Relaxed structures from a DFT study of interstitial H in amorphous In-Nb oxide (In:Nb = 5:1)

They can include metastable forms and reference structures, such as a clean host or a free molecule. Learned potentials proposed many of the starting structures, and made any amorphous part.

A periodic cell (HIn50Nb10O100, charge +1), relaxed in r2SCAN:
161
Lattice="12.8415 0 0 0 12.8415 0 0 0 12.8415" pbc="T T T"
In 3.959 6.124 0.025
O 5.934 1.648 0.272
O 7.173 8.834 0.33
O 5.381 4.663 0.679
O 8.398 5.881 0.749
O 4.25 8.067 0.672
In 9.38 3.979 0.934
In 1.493 4.274 0.882
O 12.413 5.316 0.854
O 2.833 2.642 0.979
In 0.508 11.684 1.037
In 9.79 12.433 0.983
O 12.722 1.212 1.081
O 7.574 12.299 1.14
O 12.586 9.435 1.224
O 9.798 10.319 1.278
O 2.365 6.089 1.373
In 1.45 8.019 1.427
O 2.481 12.476 1.361
In 7.614 10.273 1.78
In 3.831 10.98 2.024
In 6.759 1.372 2.115
O 7.705 3.369 2.101
In 3.444 1.302 2.418
O 10.416 7.014 2.364
Nb 8.398 6.807 2.515
In 11.048 8.983 2.52
O 10.021 0.794 2.633
In 11.642 2.144 2.61
O 6.448 6.668 2.556
O 5.111 12.79 2.594
O 0.458 3.634 2.704
O 10.468 3.879 2.699
In 4.81 8 2.703
O 2.736 9.165 2.696
O 5.654 9.995 2.681
In 5.761 4.633 2.763
In 11.893 5.515 2.87
O 5.036 2.668 3.005
O 8.327 8.67 3.018
O 12.682 11.638 2.989
O 0.211 7.375 3.174
O 4.128 5.942 3.561
O 8.664 5.634 3.836
H 0.792 7.288 3.949
O 7.973 11.484 3.917
In 8.582 3.521 4.028
O 7.37 1.462 4.104
O 12.663 1.266 4.226
O 3.547 11.353 4.245
In 5.788 11.559 4.259
O 2.868 1.526 4.426
In 1.274 2.948 4.446
O 10.599 9.563 4.372
In 9.123 0.435 4.571
Nb 12.555 12.246 4.7
O 6.62 4.067 4.79
O 4.45 8.36 4.812
O 12.364 5.01 4.912
In 2.564 9.595 4.889
In 8.536 9.729 4.881
In 5.535 2.177 4.978
O 9.858 2.454 5.193
O 2.598 4.484 5.196
Nb 3.564 6.221 5.324
O 0.516 10.267 5.351
O 10.815 12.117 5.371
O 2.182 7.509 5.583
O 7.668 7.735 5.569
O 6.425 10.098 5.737
O 5.355 0.201 5.792
In 3.124 12.782 5.868
O 5.427 6.386 5.999
O 10.445 6.94 6.011
In 11.672 8.993 5.98
O 0.904 12.727 6.157
Nb 5.798 8.363 6.271
O 1.117 2.771 6.52
O 4.634 3.203 6.601
Nb 11.986 5.647 6.581
O 8.647 0.44 6.68
In 6.571 4.767 6.767
O 9.427 9.438 6.823
O 2.882 10.815 6.809
Nb 8.942 7.534 7.001
O 12.672 7.497 7.003
Nb 2.888 3.587 7.092
O 3.285 5.576 7.246
In 9.689 2.626 7.288
O 10.695 4.614 7.447
O 11.356 1.244 7.483
O 7.649 3.108 7.465
In 10.187 12.068 7.481
In 6.755 12.694 7.459
O 2.75 1.259 7.603
O 4.506 8.441 7.59
O 11.715 10.375 7.599
In 0.933 10.835 7.554
O 0.608 5.177 7.696
Nb 0.395 1.389 7.809
O 8.221 5.922 7.801
In 1.766 7.11 7.883
O 7.089 8.32 7.936
O 5.367 11.298 8.371
O 8.22 11.424 8.463
O 5.699 1.227 8.572
O 5.753 5.112 8.668
O 1.673 9.107 8.699
In 3.694 10.051 8.72
O 0.497 12.546 8.736
O 9.949 7.642 8.795
O 2.852 3.649 8.964
O 0.405 2.573 9.146
In 3.907 0.508 9.198
In 6.833 10.084 9.178
In 6.797 2.765 9.328
In 10.752 9.509 9.293
In 9.911 5.481 9.391
In 6.677 6.802 9.419
O 9.711 3.357 9.505
O 10.604 11.813 9.512
In 0.874 4.544 9.821
O 2.161 6.268 9.773
O 2.852 11.681 9.802
O 8.269 1.293 9.926
In 4.037 5.146 9.918
O 11.842 5.518 10.287
In 8.75 11.988 10.509
O 6.76 8.575 10.553
O 3.771 9.087 10.628
O 12.404 9.883 10.59
In 12.391 12.098 10.564
O 11.393 1.387 10.735
O 8.274 6.152 10.718
O 5.729 3.583 10.86
In 1.656 9.066 10.903
Nb 9.586 2.191 11.047
O 9.454 9.888 10.962
O 6.828 11.353 10.995
O 5.365 6.35 11.192
O 4.135 0.882 11.291
O 0.953 0.493 11.576
O 0.625 3.502 11.842
O 3.132 4.515 11.768
In 8.518 8.091 11.767
In 2.864 12.149 11.895
O 8.451 3.476 11.953
O 9.21 0.486 12.056
In 6.902 4.985 12.067
In 12.097 6.485 12.081
In 5.317 9.162 12.063
Nb 12.599 1.899 12.161
O 0.988 7.632 12.224
O 10.531 7.787 12.267
In 4.362 2.828 12.357
In 11.187 9.762 12.415
O 1.613 10.589 12.408
In 6.038 12.619 12.358
O 11.604 11.848 12.634
O 10.782 2.711 12.739
O 4.622 11.095 12.839

A periodic cell (HIn50Nb10O100, charge +1), relaxed in HSE06:
161
Lattice="12.8415 0 0 0 12.8415 0 0 0 12.8415" pbc="T T T"
In 3.999 6.087 0.045
O 5.877 1.588 0.296
O 7.178 8.87 0.307
O 5.419 4.64 0.689
O 4.297 8.027 0.68
O 8.404 5.845 0.784
In 9.364 3.942 0.949
In 1.487 4.268 0.907
O 12.428 5.33 0.858
O 2.865 2.679 1.009
In 0.525 11.659 1.04
In 9.796 12.429 0.987
O 12.725 1.27 1.068
O 12.582 9.445 1.242
O 7.583 12.288 1.158
O 2.366 6.084 1.326
O 9.8 10.322 1.278
O 2.492 12.467 1.348
In 1.45 8.001 1.429
In 7.624 10.259 1.788
In 3.832 10.978 2.024
In 6.74 1.365 2.127
O 7.707 3.332 2.123
In 3.46 1.297 2.406
O 10.409 7.004 2.376
Nb 8.401 6.772 2.52
In 11.026 8.969 2.502
O 10.047 0.764 2.647
In 11.649 2.135 2.621
O 6.459 6.643 2.573
O 5.105 12.776 2.602
O 0.456 3.643 2.732
O 10.472 3.853 2.692
In 4.837 7.996 2.706
O 2.735 9.167 2.67
O 5.653 9.993 2.663
In 5.756 4.618 2.782
In 11.883 5.504 2.863
O 5.048 2.656 3.046
O 8.32 8.637 3.003
O 12.74 11.678 3.001
O 0.225 7.346 3.144
O 4.129 5.925 3.558
O 8.67 5.607 3.827
H 0.786 7.271 3.929
O 7.966 11.453 3.923
In 8.578 3.505 4.04
O 7.375 1.435 4.098
O 12.647 1.28 4.242
O 3.556 11.325 4.248
In 5.786 11.538 4.255
O 2.833 1.476 4.389
In 1.297 2.923 4.44
O 10.587 9.537 4.357
In 9.118 0.411 4.574
Nb 12.564 12.265 4.701
O 6.639 4.051 4.833
O 4.442 8.325 4.796
O 12.302 5.068 4.919
In 2.561 9.585 4.878
In 8.52 9.688 4.863
In 5.575 2.164 5.004
O 9.814 2.443 5.229
O 2.613 4.471 5.175
Nb 3.561 6.222 5.305
O 0.512 10.285 5.356
O 10.836 12.123 5.371
O 2.183 7.506 5.553
O 7.659 7.705 5.594
O 6.406 10.038 5.683
O 5.352 0.187 5.784
In 3.124 12.772 5.855
O 5.404 6.376 5.995
In 11.65 9.03 5.98
O 10.406 6.948 6.053
O 0.896 12.746 6.15
Nb 5.78 8.343 6.277
O 1.121 2.791 6.514
O 4.618 3.183 6.596
Nb 11.945 5.686 6.576
O 8.613 0.375 6.659
In 6.564 4.773 6.803
O 9.403 9.428 6.799
O 2.862 10.832 6.808
Nb 8.915 7.548 7.024
O 12.658 7.524 6.961
Nb 2.889 3.601 7.067
O 3.238 5.58 7.203
In 9.698 2.675 7.307
O 11.355 1.274 7.486
O 7.655 3.127 7.523
O 10.68 4.64 7.459
O 4.47 8.45 7.545
In 0.922 10.845 7.548
In 10.186 12.098 7.487
In 6.74 12.627 7.459
O 2.734 1.275 7.577
O 11.7 10.391 7.6
O 0.552 5.222 7.697
Nb 0.391 1.401 7.793
O 8.214 5.935 7.838
In 1.74 7.121 7.865
O 7.058 8.309 7.938
O 5.434 11.173 8.294
O 8.253 11.413 8.488
O 5.702 1.147 8.603
O 5.695 5.188 8.654
O 1.671 9.119 8.696
In 3.705 10.071 8.708
O 0.504 12.567 8.724
O 9.931 7.679 8.809
O 2.855 3.668 8.925
O 0.417 2.581 9.115
In 3.836 0.625 9.214
In 6.884 10.069 9.199
In 10.752 9.536 9.299
In 6.81 2.674 9.352
In 9.909 5.506 9.406
In 6.685 6.798 9.443
O 9.738 3.384 9.545
O 10.621 11.838 9.512
O 2.142 6.258 9.744
In 0.841 4.561 9.787
O 2.924 11.718 9.788
O 8.329 1.297 9.925
In 4.017 5.166 9.912
O 11.833 5.539 10.307
In 8.774 12.015 10.513
O 6.762 8.573 10.563
O 3.764 9.102 10.621
O 12.398 9.908 10.586
In 12.397 12.118 10.565
O 11.403 1.408 10.743
O 8.284 6.171 10.744
O 5.776 3.561 10.848
In 1.656 9.082 10.895
O 9.469 9.908 10.967
O 6.851 11.398 10.977
Nb 9.616 2.209 11.056
O 5.38 6.33 11.204
O 4.054 0.953 11.279
O 0.94 0.515 11.568
O 0.646 3.505 11.841
O 3.185 4.511 11.753
In 8.529 8.124 11.766
In 2.873 12.168 11.88
O 8.454 3.456 11.968
O 9.236 0.5 12.069
In 6.915 4.968 12.054
In 12.093 6.498 12.096
In 5.302 9.139 12.062
Nb 12.61 1.921 12.159
O 0.955 7.68 12.227
In 4.371 2.829 12.347
O 10.534 7.809 12.283
In 11.207 9.774 12.415
O 1.603 10.627 12.362
In 6.071 12.568 12.406
O 10.793 2.744 12.712
O 11.623 11.849 12.655
O 4.618 11.087 12.828

A periodic cell (HIn50Nb10O100, charge +1), relaxed in r2SCAN:
161
Lattice="12.8415 0 0 0 12.8415 0 0 0 12.8415" pbc="T T T"
O 5.869 1.655 0.324
O 7.229 8.858 0.352
O 4.298 8.143 0.512
H 4.592 5.186 0.67
O 8.236 5.922 0.684
O 5.334 4.565 0.756
In 9.261 4.06 0.947
In 1.669 4.405 0.907
O 2.808 2.614 0.999
O 12.761 5.789 0.99
In 9.741 12.442 1.023
O 12.643 1.209 1.051
O 12.602 9.453 1.134
In 0.408 11.685 1.068
O 7.529 12.308 1.179
O 2.643 6.226 1.255
O 9.793 10.317 1.353
O 2.417 12.427 1.359
In 1.246 7.809 1.641
In 7.595 10.278 1.834
In 3.797 10.949 2.036
O 7.648 3.39 2.148
In 6.704 1.37 2.159
O 10.249 7.008 2.226
In 3.392 1.294 2.475
In 11.604 2.235 2.542
O 6.321 6.628 2.526
Nb 8.287 6.859 2.499
O 9.999 0.849 2.639
O 0.458 3.706 2.648
In 4.625 7.884 2.565
In 11.158 8.887 2.562
O 5.054 12.784 2.631
O 10.463 3.995 2.67
O 2.703 9.074 2.697
O 5.587 9.956 2.659
In 5.728 4.624 2.905
In 11.874 5.638 2.926
O 12.699 11.618 3.036
O 4.993 2.654 3.105
O 8.188 8.663 3.095
O 12.76 7.548 3.29
O 4.058 5.869 3.659
O 8.559 5.664 3.807
O 7.944 11.479 3.919
In 8.604 3.549 4.035
O 7.377 1.463 4.12
O 12.568 1.331 4.203
O 3.507 11.304 4.255
In 5.745 11.502 4.263
O 2.686 1.492 4.422
O 10.566 9.519 4.383
In 1.158 3.031 4.476
In 9.122 0.438 4.577
Nb 12.533 12.337 4.701
O 6.638 4.043 4.835
O 4.466 8.301 4.807
In 2.543 9.524 4.889
In 8.543 9.745 4.91
O 12.388 4.912 4.96
In 5.591 2.142 5.055
O 9.856 2.472 5.208
O 2.526 4.479 5.31
Nb 3.572 6.19 5.438
O 0.55 10.24 5.371
O 10.807 12.119 5.364
O 7.656 7.704 5.598
O 5.333 0.158 5.803
O 2.271 7.518 5.806
O 6.432 10.088 5.761
In 11.78 8.912 5.886
In 3.085 12.765 5.857
O 10.49 6.898 6.017
O 5.438 6.342 6.069
Nb 5.799 8.344 6.248
O 0.855 12.727 6.182
O 1.062 2.733 6.565
O 4.578 3.126 6.611
Nb 12.037 5.621 6.619
O 8.651 0.383 6.674
In 6.687 4.778 6.773
O 9.381 9.418 6.862
O 2.886 10.835 6.855
Nb 8.975 7.525 6.992
Nb 2.854 3.524 7.119
O 12.69 7.465 7.065
In 9.716 2.631 7.31
O 7.669 3.037 7.425
O 3.335 5.496 7.354
O 11.348 1.221 7.52
O 10.762 4.592 7.505
In 0.906 10.814 7.527
In 10.215 12.059 7.509
In 6.764 12.666 7.468
O 2.717 1.226 7.627
O 4.549 8.429 7.627
O 11.685 10.338 7.554
O 0.666 5.18 7.776
O 8.275 5.889 7.784
Nb 0.388 1.364 7.878
In 1.801 7.093 7.976
O 7.107 8.278 7.954
O 5.394 11.267 8.414
O 8.245 11.433 8.51
O 5.708 1.219 8.565
O 5.881 4.96 8.687
O 1.668 9.118 8.713
In 3.707 10.013 8.742
O 9.943 7.618 8.802
O 0.511 12.503 8.788
O 2.809 3.56 9.024
In 3.932 0.451 9.177
O 0.364 2.553 9.212
In 6.89 10.05 9.176
In 6.801 2.78 9.311
In 10.712 9.508 9.265
In 9.919 5.501 9.419
In 6.622 6.798 9.397
O 9.64 3.397 9.55
O 10.645 11.823 9.562
In 0.91 4.516 9.881
In 4.13 4.919 9.9
O 2.282 6.238 9.894
O 2.934 11.628 9.882
O 8.242 1.303 9.952
O 11.885 5.55 10.3
In 8.765 12.002 10.542
O 6.713 8.569 10.571
O 12.301 9.804 10.598
O 8.221 6.158 10.696
O 3.671 8.946 10.725
In 12.456 12.071 10.665
O 11.322 1.459 10.808
O 5.676 3.546 10.884
In 1.552 9.297 10.872
O 9.393 9.871 10.944
Nb 9.515 2.233 11.105
O 5.27 6.319 11.084
O 6.82 11.327 11.05
O 4.13 0.945 11.254
O 0.955 0.731 11.509
O 3.131 4.596 11.845
In 8.503 8.043 11.774
O 0.562 3.663 11.949
In 2.825 12.317 11.942
O 8.327 3.49 11.981
In 6.799 5.052 12.046
In 12.195 6.568 12.044
In 3.255 6.837 12.04
O 9.137 0.524 12.105
In 5.391 9.323 12.073
O 1.273 10.973 12.092
Nb 12.566 2.007 12.169
O 1.201 7.689 12.174
O 10.548 7.763 12.201
In 4.301 2.818 12.368
In 11.07 9.777 12.44
In 6.048 12.655 12.366
O 11.509 11.865 12.643
O 10.718 2.851 12.784
O 4.548 11.182 12.823

A periodic cell (HIn50Nb10O100, charge +1), relaxed in HSE06:
161
Lattice="12.8415 0 0 0 12.8415 0 0 0 12.8415" pbc="T T T"
O 4.578 11.121 0.01
O 5.82 1.607 0.327
O 7.222 8.868 0.331
O 4.275 8.011 0.549
H 4.638 5.119 0.565
O 5.391 4.54 0.74
O 8.264 5.856 0.7
In 9.311 4.009 0.94
In 1.591 4.356 0.918
O 12.522 5.431 0.861
O 2.84 2.663 1.021
In 9.738 12.462 1.005
O 12.685 1.312 1.097
In 0.449 11.729 1.067
O 2.418 6.225 1.206
O 12.552 9.481 1.176
O 7.543 12.319 1.171
O 9.779 10.345 1.346
O 2.459 12.511 1.405
In 1.294 7.965 1.616
In 7.6 10.278 1.814
In 3.774 10.97 2.04
In 6.709 1.38 2.142
O 7.691 3.345 2.128
O 10.254 6.976 2.188
In 3.429 1.308 2.459
O 6.352 6.618 2.521
Nb 8.311 6.807 2.474
In 11.632 2.221 2.638
In 4.685 7.917 2.6
In 11.136 8.835 2.552
O 5.583 9.957 2.636
O 5.075 12.786 2.631
O 10.041 0.811 2.654
O 0.483 3.71 2.743
O 10.471 3.946 2.672
O 2.733 9.112 2.718
In 5.712 4.643 2.893
In 11.906 5.598 2.871
O 8.202 8.619 3.031
O 12.77 11.695 3.045
O 5.017 2.677 3.087
O 12.777 7.499 3.149
O 4.069 5.93 3.629
O 8.581 5.65 3.798
O 7.924 11.425 3.874
In 8.591 3.535 4.021
O 7.365 1.44 4.101
In 5.748 11.508 4.239
O 12.606 1.341 4.263
O 3.524 11.303 4.277
O 2.778 1.49 4.422
O 10.565 9.47 4.368
In 1.276 2.991 4.483
In 9.113 0.419 4.56
Nb 12.551 12.338 4.718
O 6.644 4.046 4.834
O 4.485 8.311 4.823
In 8.524 9.693 4.83
In 2.558 9.546 4.923
In 5.585 2.143 5.024
O 12.297 5.037 4.974
O 9.793 2.451 5.224
O 2.618 4.491 5.277
Nb 3.598 6.222 5.415
O 0.536 10.264 5.365
O 10.832 12.101 5.366
O 7.668 7.781 5.635
O 5.322 0.164 5.774
O 2.306 7.53 5.801
O 6.366 10.112 5.772
In 11.792 8.93 5.875
In 3.1 12.753 5.874
O 5.444 6.367 6.068
O 10.453 7.03 6.12
O 0.889 12.734 6.165
Nb 5.8 8.378 6.268
O 8.565 0.181 6.574
O 1.19 2.769 6.561
O 4.641 3.135 6.614
Nb 12.014 5.696 6.627
In 6.698 4.792 6.772
O 9.309 9.579 6.819
O 2.834 10.794 6.862
O 12.735 7.485 7.008
Nb 2.935 3.563 7.116
Nb 8.944 7.629 7.077
In 9.788 2.725 7.311
O 3.322 5.526 7.325
O 11.463 1.459 7.438
In 9.945 11.671 7.362
In 6.679 12.633 7.425
O 7.74 3.094 7.473
O 10.711 4.705 7.513
In 0.873 10.825 7.548
O 2.773 1.161 7.635
O 4.561 8.462 7.634
O 11.695 10.225 7.587
Nb 0.418 1.398 7.839
O 0.616 5.207 7.783
O 8.265 5.981 7.763
In 1.799 7.073 7.99
O 7.084 8.329 7.992
O 5.245 11.303 8.457
O 8.072 11.422 8.528
O 5.698 1.177 8.58
O 5.888 4.991 8.68
O 0.451 12.525 8.737
O 9.929 7.718 8.84
O 1.619 9.085 8.756
In 3.622 9.967 8.757
O 2.87 3.588 8.986
In 3.924 0.354 9.194
O 0.466 2.537 9.206
In 6.73 10.087 9.236
In 6.772 2.748 9.284
In 9.941 5.539 9.444
In 6.623 6.812 9.42
In 10.796 9.52 9.382
O 10.523 11.809 9.395
O 9.74 3.428 9.579
O 8.261 1.352 9.94
In 0.886 4.505 9.852
In 4.161 4.914 9.937
O 2.276 6.189 9.903
O 2.828 11.556 9.931
O 11.891 5.573 10.314
In 8.712 12.039 10.49
In 12.245 12.234 10.537
O 6.689 8.587 10.595
O 8.255 6.207 10.693
O 3.657 8.883 10.743
O 12.363 10.031 10.666
O 11.346 1.428 10.767
O 5.698 3.523 10.875
In 1.566 9.364 10.935
O 9.429 9.951 10.984
O 6.803 11.383 11.03
Nb 9.537 2.243 11.068
O 5.317 6.301 11.095
O 4.068 0.903 11.254
O 0.868 0.544 11.601
In 8.516 8.128 11.74
O 0.642 3.526 11.888
O 3.191 4.599 11.867
O 8.374 3.487 11.966
In 6.839 5.035 12.037
In 2.804 12.266 11.969
O 9.183 0.508 12.058
In 12.157 6.563 12.087
In 3.166 6.789 12.053
O 10.578 7.849 12.116
In 5.331 9.222 12.126
Nb 12.56 1.968 12.193
O 1.125 7.701 12.162
In 4.299 2.788 12.352
In 6.027 12.599 12.42
In 11.087 9.849 12.487
O 1.616 10.694 12.511
O 10.743 2.798 12.718
O 11.552 11.921 12.672

A periodic cell (HIn50Nb10O100, charge -1), relaxed in r2SCAN:
161
Lattice="12.8415 0 0 0 12.8415 0 0 0 12.8415" pbc="T T T"
O 5.896 1.639 0.279
O 7.147 8.824 0.361
O 5.3 4.64 0.645
O 8.305 5.91 0.723
O 4.204 8.035 0.673
O 2.803 2.656 0.84
In 1.409 4.232 0.907
O 12.346 5.289 0.868
O 12.658 1.212 1.031
In 9.348 4.041 0.959
In 0.433 11.697 0.99
In 9.766 12.429 1.014
O 12.633 9.562 1.133
O 2.448 12.341 1.179
O 7.533 12.295 1.183
O 9.789 10.304 1.297
O 2.35 6.01 1.377
In 1.385 7.915 1.55
In 7.611 10.268 1.798
In 3.817 10.983 2.035
In 6.69 1.397 2.133
O 7.651 3.384 2.107
In 3.359 1.313 2.297
O 10.264 7.002 2.314
O 6.349 6.633 2.504
Nb 8.313 6.827 2.528
In 11.219 8.86 2.512
In 11.621 2.194 2.581
O 5.012 12.806 2.584
O 10.015 0.801 2.656
O 0.449 3.633 2.749
O 10.435 3.927 2.726
In 4.76 7.989 2.718
O 2.727 9.156 2.703
O 5.616 10.007 2.682
In 5.652 4.624 2.752
In 11.883 5.594 2.901
O 4.928 2.648 2.989
O 12.756 11.701 3.004
O 12.834 7.494 3.055
O 8.174 8.66 3.073
H 1.876 1.254 3.241
O 4.064 5.965 3.596
O 8.551 5.644 3.85
O 7.957 11.497 3.92
In 8.509 3.534 4.034
O 7.296 1.452 4.117
O 12.535 1.326 4.284
O 10.579 9.549 4.295
O 3.501 11.39 4.259
In 5.77 11.558 4.265
In 1.362 2.832 4.429
In 9.089 0.451 4.59
Nb 12.541 12.311 4.702
O 6.527 4.055 4.764
O 4.431 8.382 4.836
O 12.333 5.023 4.921
In 2.531 9.592 4.883
In 8.543 9.738 4.877
In 5.425 2.17 5.014
O 3.212 1.93 5.246
O 9.785 2.468 5.198
O 2.601 4.466 5.203
Nb 3.54 6.232 5.385
O 0.514 10.269 5.368
O 10.804 12.11 5.378
O 7.625 7.707 5.575
O 2.212 7.557 5.735
O 6.44 10.075 5.709
O 5.402 0.139 5.834
In 11.648 9.011 5.923
O 5.413 6.398 6.008
O 10.402 6.885 5.95
In 3.174 12.772 5.968
O 0.94 12.755 6.118
Nb 5.787 8.37 6.298
O 1.014 2.77 6.528
Nb 11.957 5.659 6.575
O 8.659 0.419 6.706
O 4.815 3.25 6.791
In 6.54 4.75 6.761
O 9.444 9.376 6.782
O 2.905 10.823 6.832
Nb 2.969 3.452 6.986
Nb 8.921 7.475 6.957
O 12.593 7.532 7.005
O 3.286 5.504 7.236
In 9.689 2.64 7.297
O 7.653 3.096 7.44
O 11.345 1.255 7.511
O 10.692 4.595 7.466
In 0.923 10.83 7.517
In 10.267 12.132 7.542
In 6.79 12.622 7.487
O 4.507 8.414 7.633
O 11.691 10.393 7.573
O 2.668 1.291 7.722
O 0.563 5.242 7.721
Nb 0.41 1.427 7.844
O 8.209 5.882 7.777
In 1.714 7.142 7.85
O 7.114 8.318 7.948
O 5.501 11.14 8.318
O 8.348 11.396 8.497
O 5.737 1.149 8.626
O 5.761 5.166 8.662
O 1.676 9.146 8.686
In 3.736 10.072 8.739
O 0.503 12.522 8.72
O 9.921 7.601 8.759
O 2.827 3.625 8.899
O 0.368 2.584 9.2
In 10.688 9.486 9.233
In 6.968 10.062 9.242
In 3.874 0.692 9.275
In 6.843 2.734 9.305
In 9.918 5.493 9.397
In 6.685 6.817 9.424
O 9.598 3.413 9.546
O 10.724 11.793 9.596
O 2.145 6.354 9.747
In 0.912 4.562 9.803
In 4.006 5.174 9.791
O 2.98 11.753 9.756
O 8.312 1.268 9.914
O 11.858 5.54 10.288
In 8.851 12.015 10.542
O 6.742 8.561 10.596
O 12.302 9.635 10.552
In 12.606 11.883 10.605
O 11.309 1.469 10.721
O 8.266 6.157 10.72
O 3.715 9.117 10.667
O 5.752 3.564 10.812
In 1.599 8.949 10.856
O 9.398 9.834 10.936
O 6.904 11.4 10.995
Nb 9.546 2.23 11.097
O 5.333 6.354 11.176
O 4.123 0.917 11.332
O 0.955 0.607 11.492
O 3.112 4.535 11.623
O 0.573 3.544 11.832
In 8.501 8.036 11.831
In 2.891 12.119 11.848
O 1.293 10.81 11.948
O 8.387 3.491 12.004
O 9.147 0.53 12.121
Nb 12.566 1.912 12.089
In 6.854 4.994 12.058
In 12.098 6.48 12.094
In 5.286 9.114 12.08
In 4.361 2.872 12.298
O 1.018 7.596 12.295
O 10.514 7.76 12.336
In 11.121 9.756 12.4
In 6.069 12.612 12.366
O 11.537 11.858 12.577
O 10.732 2.761 12.766
In 3.877 6.111 12.8
O 4.621 11.073 12.812

A periodic cell (HIn50Nb10O100, charge -1), relaxed in HSE06:
161
Lattice="12.8415 0 0 0 12.8415 0 0 0 12.8415" pbc="T T T"
O 5.825 1.576 0.313
O 7.145 8.85 0.334
O 5.348 4.614 0.655
O 4.235 7.995 0.687
O 2.835 2.687 0.838
O 8.311 5.861 0.764
In 1.407 4.224 0.921
O 12.362 5.291 0.857
O 12.668 1.274 1.034
In 9.334 3.989 0.978
In 0.443 11.683 0.996
In 9.758 12.432 1.014
O 12.62 9.577 1.146
O 2.453 12.335 1.177
O 7.53 12.283 1.196
O 2.351 6.004 1.321
O 9.779 10.318 1.292
In 1.402 7.902 1.532
In 7.619 10.249 1.798
In 3.81 10.979 2.043
In 6.673 1.384 2.147
O 7.664 3.329 2.127
In 3.383 1.323 2.263
O 10.26 6.993 2.331
O 6.358 6.615 2.525
Nb 8.32 6.788 2.526
In 11.23 8.834 2.509
In 11.639 2.185 2.614
O 4.997 12.793 2.598
O 10.041 0.776 2.666
O 10.449 3.899 2.715
In 4.781 7.984 2.726
O 2.727 9.151 2.69
O 5.612 10.004 2.671
O 0.465 3.642 2.773
In 5.651 4.616 2.772
In 11.881 5.58 2.879
O 4.939 2.644 3.008
O 0 7.47 2.999
O 12.806 11.729 3.017
O 8.164 8.625 3.054
H 1.913 1.268 3.227
O 4.061 5.953 3.594
O 8.554 5.61 3.832
O 7.949 11.466 3.931
In 8.493 3.511 4.049
O 7.288 1.421 4.121
O 12.571 1.325 4.29
O 10.574 9.522 4.279
O 3.502 11.361 4.271
In 5.766 11.537 4.261
In 1.408 2.814 4.421
In 9.085 0.428 4.585
Nb 12.562 12.316 4.704
O 6.535 4.034 4.799
O 4.423 8.353 4.831
In 8.53 9.695 4.848
O 12.268 5.074 4.916
In 2.526 9.579 4.882
In 5.426 2.155 5.025
O 9.754 2.454 5.216
O 2.634 4.442 5.185
O 3.233 1.906 5.257
Nb 3.54 6.227 5.374
O 0.509 10.283 5.377
O 10.836 12.121 5.37
O 7.61 7.688 5.6
O 2.218 7.549 5.728
O 6.411 10.036 5.683
O 5.402 0.116 5.826
In 11.614 9.062 5.935
O 5.393 6.386 6.004
O 10.338 6.884 5.991
In 3.176 12.757 5.968
O 0.944 12.76 6.119
Nb 5.778 8.354 6.297
O 1.045 2.766 6.524
Nb 11.902 5.699 6.555
O 8.646 0.368 6.682
O 9.426 9.379 6.747
O 4.818 3.239 6.802
In 6.518 4.742 6.799
O 2.883 10.826 6.842
O 12.564 7.555 6.949
Nb 2.978 3.452 6.975
Nb 8.888 7.501 6.993
O 3.25 5.496 7.193
In 9.714 2.677 7.301
O 11.357 1.276 7.504
O 7.685 3.134 7.504
O 10.672 4.621 7.47
In 0.912 10.838 7.525
In 10.269 12.161 7.542
In 6.789 12.578 7.464
O 4.503 8.429 7.607
O 11.673 10.413 7.583
O 2.672 1.28 7.731
O 0.498 5.283 7.705
Nb 0.425 1.429 7.832
O 8.191 5.912 7.821
In 1.672 7.144 7.826
O 7.092 8.333 7.953
O 5.496 11.116 8.305
O 8.348 11.388 8.506
O 5.759 1.101 8.621
O 5.697 5.251 8.652
O 1.654 9.141 8.685
In 3.726 10.057 8.734
O 0.502 12.535 8.718
O 9.909 7.649 8.771
O 2.806 3.656 8.855
O 0.372 2.589 9.163
In 3.889 0.661 9.257
In 6.869 2.656 9.326
In 10.684 9.524 9.254
In 6.961 10.079 9.254
In 9.911 5.522 9.407
In 6.683 6.829 9.445
O 9.655 3.442 9.593
O 10.716 11.821 9.591
O 2.114 6.331 9.707
In 0.861 4.576 9.751
In 3.972 5.204 9.777
O 3.005 11.736 9.765
O 8.384 1.281 9.897
O 11.843 5.569 10.301
In 8.852 12.047 10.537
O 6.727 8.583 10.595
O 12.292 9.689 10.561
In 12.584 11.928 10.614
O 11.334 1.476 10.738
O 8.274 6.192 10.739
O 3.696 9.1 10.662
O 5.816 3.542 10.805
In 1.583 8.993 10.859
O 9.404 9.867 10.947
O 6.909 11.454 10.973
Nb 9.588 2.248 11.099
O 5.362 6.345 11.199
O 4.087 0.939 11.3
O 0.94 0.623 11.502
O 3.184 4.529 11.604
O 0.598 3.546 11.82
In 8.504 8.086 11.812
In 2.887 12.142 11.845
O 1.296 10.837 11.947
O 8.401 3.474 12.014
In 6.879 4.982 12.048
O 9.167 0.545 12.124
Nb 12.579 1.939 12.102
In 12.087 6.497 12.106
In 5.259 9.085 12.081
In 4.381 2.864 12.267
O 0.977 7.647 12.287
O 10.509 7.787 12.336
In 11.125 9.777 12.414
In 6.072 12.563 12.41
O 11.552 11.871 12.605
O 10.749 2.79 12.735
In 3.933 6.068 12.823
O 4.606 11.055 12.807
